Calculated properties

* an O vacancy near the interface of amorphous HfO2 on amorphous InGa3Zn2O8, 6.3 Å into the amorphous InGa3Zn2O8 from interface 1, at a site bonded to 2 Ga + 1 In: TASK (remark: one site in one model; a metastable level in HSE06; the glass itself may hold the carrier; the same calculation in HSE06 missed its lab check) Fermi level above the amorphous InGa3Zn2O8 VBM at which charge states +1 and 0 have equal formation energy 0.77 eV
* V_O with added N near the a-Al2O3/a-InGa3Zn2O8 interface, 0.3 angstroms inside the InGa3Zn2O8 (amorphous) from interface 1: HISS (remark: one site in one model; a metastable level in HSE06; the glass itself may hold the carrier; includes a wider rearrangement of the stack; the same calculation in HSE06 missed its lab check) Fermi level above the amorphous InGa3Zn2O8 VBM at which charge states +2 and +1 have equal formation energy 3.01 eV